First-principles data

## CaMgCo3O8 [Cm, no. 8]
SevenNet-0 (machine-learned potential) results
volume per atom: 11 Å³/atom

## TaMoB [Cmcm], (001) surface, 6.3 Å film
HSE results
remark: doubtful: it includes the strain energy of another functional's geometry
surface energy σ: 3.7 J m-2

## K2NaRhH6 [P-3m1], neutral K vacancy, 30-atom cell, from the pure elements
HSE results
remark: doubtful: it includes the strain energy of another functional's geometry
ΔEf: 3.9 eV

## Ag2Al [P21/m], (010) surface, 8.9 Å film
TM results
vacuum work function: 4.2 eV

## (100) HfMoO4 surface [Cmmm, no. 65], thickness t = 6.7 Å
r²SCAN results
vacuum work function: 5.1 eV

## Y7Ni2Te2 [Imm2, no. 44]
PET-OMat-S (machine-learned potential) results
volume per atom: 26 Å³/atom

## BaLaNO [Pca21], (100) surface, 11.1 Å film
rVV10 results
remark: doubtful: it includes the strain energy of another functional's geometry
surface energy σ: 0.8 J m-2

## (11-20) CoCuO3 surface [R-3, no. 148], thickness t = 9.7 Å
GGA-PBEsol results
remark: doubtful
vacuum work function: 6.0 eV

## IrAl6Si2 [P-62m, no. 189]
GGA-PBEsol results
bulk modulus B0: 110 GPa

## B20 ruthenium monosilicide, S at the Ru position, on 1 of 16 sublattice sites
r²SCAN results
unit-cell parameter a: 4.715 Å
⟨d⟩ from the doped site to its 13 NNs: 2.767 Å
relative variation of the volume per atom: 0.603 %

## RaCa2As2 [P-3m1], (11-20) surface, 9.7 Å film
r²SCAN results
calculated smallest valence-to-conduction band gap at the same k-point: 1.400 eV

## (100) SrO3 surface [Aea2, no. 41], thickness t = 8.8 Å
mBEEF results
EA: 1.3 eV

## tetragonal platinum(II) sulfide, Rh at the Pt position, on 1 of 16 sublattice sites
rev-vdW-DF2 results
remark: doubtful: it includes the strain energy of another functional's geometry
ΔE_sub: 0.5 eV

## ZrSnPtS6 [P3m1, no. 156]
B3LYP results
calculated width of the largest electronic gap close to EF: 1.708 eV
calculated E_LUMO − E_HOMO: 1.708 eV

## Sr3CaRh8 [Cm], neutral Sr vacancy (next to 3 Ca, 12 Rh and 1 Sr), 36-atom cell, from the pure elements
GGA-PBEsol results
ΔEf: 3.2 eV

## (001) Ir5Rh4 surface [Immm, no. 71], thickness t = 11.4 Å
r2SCAN+SOC results
vacuum work function: 5.5 eV